Computed values

r2SCAN+rVV10 run on clean TiN(100), reaction Zr(NMe2)4 → C8H23N4Zr* + H* (by C-H scission, on the surface's metal atoms; Zr(NMe2)4 = tetrakis(dimethylamido)zirconium) at a full inhibitor layer of bis(dimethylamino)dimethylsilane (bound by SiMe2(NMe2)2 → SiC4H12N* + C2H6N*; 1.1 per nm²), less one molecule per cell,, 1.78 nm² cell (remark: its electronic state is in doubt) finished: Bader partial charge on the reacting Ti atom in the transition-state structure = 1.80 e, Bader partial charge on the reacting C atom in the transition-state structure = 0.17 e, Bader partial charge on the reacting H atom in the transition-state structure = -0.34 e
r2SCAN+rVV10 run on bare (101)-oriented anatase TiO₂ surface, etch step Br2(g) → Br (on 1 O) + Br (on 1 Ti) (Br2 breaking its Br-Br bond), 1.16 nm² cell (remark: charges from the smooth valence density) finished: q_Bader(reacting Ti) at the TS = 2.28 e, q_Bader(reacting O) at the TS = -1.00 e